First-principles data

A (1 1 0)-oriented surface of Y4C5 [Pbam, orthorhombic] was studied in RPBE, where its adsorption energy of O by RPBE equals -2.88 eV. A (1 1 0)-oriented surface of Mn3Fe [Pmmm, orthorhombic] was studied in RPBE (remark: relaxed again into space group P4/mmm), where its adsorption energy of O by RPBE equals -1.15 eV, its adsorption energy of C by RPBE equals 1.40 eV and its adsorption energy of C less that of O by RPBE equals 2.55 eV.